Simulation summary

According to MS1, Rb3LuBr4Cl2 (P-1) has an energy of mixing ΔE_mix (reference states: Rb₃LuCl₆ and Rb₃LuBr₆, both in space group R3̄) of -6.926 meV atom⁻¹.